Simulation summary

[DFT-r2SCAN] GePtSiTi [Pmc2_1, No. 26], +1.5% biaxial strain in the (001) plane: calculated VBM–CBM gap = 0.00 eV